[r2SCAN+U] MnTi6SnO16 in Cmm2, (100) surface, on: anion: H adsorption energy at an anion site = -2.87 eV
[r²SCAN] hexagonal Pt2PbSn in P-6m2: formation energy per atom = -0.44 eV atom⁻¹
[r2SCAN+rVV10] AlPS4 in C2/m, (001) surface: ionization energy = 6.45 eV
[r2SCAN+U+rVV10] monoclinic copper germanate in C2/m: highest magnetic moment on any atom = 0.73 μB, magnetization = 0.00 T, energy of the lowest non-ferromagnetic order relative to the ferromagnetic state = -13 meV per magnetic atom